Calculated properties

Within DFT-LDA, germanium-doped wurtzite Al0.67Sc0.33N (12.5% of the cation sites) with 4.17% compensating cation vacancies (zero pressure, single Al24Sc16Ge6N48 SQS realization, uniform (no nucleation or domain walls) switching through the layered hexagonal structure) (remark: the same calculation in r2SCAN+rVV10 missed its lab check; real films switch at far lower fields) is found to have an ideal coercive field from the steepest point of the switching energy profile, forward of 11.0 MV/cm and an ideal coercive field from the steepest point of the switching energy profile, backward of 11.2 MV/cm.
wurtzite-structure Al0.75Sc0.25N containing 2.08 at.% zinc and 2.08 at.% silicon relative to total cations (zero pressure, single Al34Sc12SiZnN48 SQS realization, uniform (no nucleation or domain walls) switching through the layered hexagonal structure) was studied in GGA-PBEsol (remark: the same calculation in r2SCAN+rVV10 missed its lab check; real films switch at far lower fields), where its ideal coercive field from the steepest point of the switching energy profile, forward equals 14.0 MV/cm and its ideal coercive field from the steepest point of the switching energy profile, backward equals 13.3 MV/cm.